Simulation summary

When ScAlW3O12 (P2_13) is calculated with DFT (PBEsol), the total magnetic moment per atom is 0.00 μ_B/atom.

When SrY3O5 (Cmcm) is calculated with r²SCAN+rVV10, the total magnetic moment per atom is 0.00 μ_B/atom.

When Fe2MoN3 (P6_3/mmc) is calculated with r2SCAN meta-GGA, the density ρ is 7.21 g/cm³, the energy above the convex hull of competing phases is 69 meV atom⁻¹, the atomization energy per atom is 5.14 eV per atom and the D(E_F) is 0.48 per eV per atom.

When ordered InTe0.25Se0.75 (P3m1) is calculated with r²SCAN+rVV10, the formation enthalpy is -0.58 eV per atom.

We ran r2SCAN meta-GGA on SrLa9Al2N8 (P4mm) and found that its formation enthalpy is -1.27 eV per atom.

We ran r²SCAN+rVV10 on WTeSe (R3m) and found that its shear elastic modulus is 32 GPa and its E-modulus is 79 GPa.

We ran HSE06 hybrid DFT on YbAl2O4 (P21) and found that its calculated band gap is 1.67 eV.

We ran RPBE on the (111) face of LiPd2Ga (P4/mmm) (slab: large) and found that its hydrogen adsorption energy calculated with the RPBE functional is -0.22 eV, its sulfur adsorption energy calculated with the RPBE functional is -0.91 eV and its hydrogen adsorption energy minus sulfur adsorption energy calculated with the RPBE functional is 0.69 eV.